Crystal	Space group	System	Method	Theoretical band gap [eV]
triclinic PtCoGa	P-1	-	hybrid DFT (HSE06)	0.00
monoclinic ordered AgInS0.5Te1.5	C2	-	DFT (r2SCAN)	0.59
monoclinic ordered ScZrSe1.5S1.5	Pm	-	HISS	0.00
Ni2ZnSn4	C2/m	-	HISS	0.00
Y4RuCu3	-	(110)-oriented slab, ≈7 Å thick, Cu → Zn substitution at the outermost Cu sites	hybrid DFT (HSE06)	0.00
monoclinic Ca3Pd2Au7	C2/m	(100) surface plane, 9.0 Å thick	hybrid DFT (HSE06)	0.00
tetragonal CsK2I3	I4/mmm	-	HSEsol	4.78
GaAl3AsSb3	P3m1	(11-20) surface, 6.4 Å film	sX-LDA	0.90
tetragonal Fe2PtPd	P4/mmm	(110) surface plane, 3.8 Å thick	HISS	0.00
W4Mo4Cr	Fmmm	(010) surface, 9.3 Å film	HSE12s	0.00
TiMo2S3Se3	Cm	sheet, 1 layer	rMS-RPBEl	0.40
monoclinic CsC2N5	C2/c	(001) surface plane, 12.0 Å thick	hybrid DFT (HSE06)	5.94